Calculated properties

Task: estimate the r2SCAN result for tetragonal Au4 Hf1 Sc1 in P4/mmm.
Answer: ρph(300 K) in the ab plane 12.18 micro-ohm cm, c-axis ρe-ph at 300 K 119.0 micro-ohm cm, EPC constant λ 0.194 and average distance an electron travels between collisions at 300 K 14.40 nm

Q: What does r2SCAN give for tetragonal Cu1 O1 in P42/mmc?
A: The ρph(300 K) in the ab plane is 48.02 micro-ohm cm, the c-axis ρe-ph at 300 K is 24.02 micro-ohm cm, the EPC constant λ is 0.466 and the average distance an electron travels between collisions at 300 K is 3.494 nm.

Q: What does r2SCAN give for AlB2-type TaB2 in P6/mmm (remark: doubtful: two programs disagree under PBEsol)?
A: The ρph(300 K) in the ab plane is 11.97 micro-ohm cm, the c-axis ρe-ph at 300 K is 11.72 micro-ohm cm and the EPC constant λ is 1.118.
Experimentally, it has a resistivity of 33 μΩ cm (AlB2 type).

Q: What does r2SCAN give for rhombohedral O1 P1 Sc2 in R-3m?
A: The ρph(300 K) in the ab plane is 42.05 micro-ohm cm, the c-axis ρe-ph at 300 K is 26.96 micro-ohm cm, the EPC constant λ is 0.663 and the average distance an electron travels between collisions at 300 K is 4.095 nm.

Q: What does r2SCAN give for trigonal Ag2 Ba1 La1 Sb2 in P-3m1 (on the lattice of BaLaPd2Sb2)?
A: The ρph(300 K) in the ab plane is 76.34 micro-ohm cm, the c-axis ρe-ph at 300 K is 1755 micro-ohm cm, the EPC constant λ is 0.463 and the average distance an electron travels between collisions at 300 K is 3.185 nm.

Q: What does r2SCAN give for body-centered cubic V (+0.75% uniaxial strain along [111]) (remark: doubtful)?
A: The ρph(300 K) in the ab plane is 31.42 micro-ohm cm, the c-axis ρe-ph at 300 K is 31.18 micro-ohm cm, the EPC constant λ is 2.002 and the average distance an electron travels between collisions at 300 K is 1.306 nm.
Experimentally, unstrained V (Im-3m) has a resistivity of 20.1 μΩ cm (298 K) and an electron–phonon coupling constant of 0.6 (empirical, from tunnelling or Tc measurements). Experimentally, unstrained V (bcc, Im-3m) has a resistivity of 20.1 μΩ cm (300 K, recommended, pure, corrected for thermal expansion).

Q: What does r2SCAN give for hexagonal In1 S2 Ta1 in P-6m2 (remark: doubtful: two programs disagree under PBEsol)?
A: The ρph(300 K) in the ab plane is 40.60 micro-ohm cm, the c-axis ρe-ph at 300 K is 54.38 micro-ohm cm and the EPC constant λ is 0.574.

Task: estimate the r2SCAN result for TiWZn4 in P4/mmm (remark: doubtful).
Answer: ρph(300 K) in the ab plane 11.09 micro-ohm cm